| Compound | Symmetry | Case | Method | Substitution energy [eV] |
|---|---|---|---|---|
| Mg14InBi | P-6m2 | Li substituting for Mg (next to 1 Bi, 1 In and 10 Mg), 1 in 42 | GAM | -0.1 |